Hf₇SnO₁₆ in P1, triclinic was studied in r2SCAN, where its calculated density equals 9.72 g/cm^3, its ΔE vs. competing phases equals 21 meV/atom and its atomization energy per atom equals 7.42 eV atom⁻¹.

Within r2SCAN, Lu12MnTa3O28 in C2 is found to have a calculated density of 9.49 g/cm^3, a ΔE vs. competing phases of 26 meV/atom and an atomization energy per atom of 7.14 eV atom⁻¹.

Within r2SCAN, Hf4Os7Ge6 in Im-3m is found to have a calculated density of 15.33 g/cm^3, a ΔE vs. competing phases of -7 meV/atom and an atomization energy per atom of 6.69 eV atom⁻¹.

La₂IrGe in P2₁/m, monoclinic was studied in r2SCAN, where its calculated density equals 8.69 g/cm^3, its ΔE vs. competing phases equals 61 meV/atom, its atomization energy per atom equals 5.57 eV atom⁻¹ and its DOS at the Fermi level equals 0.80 per eV per atom.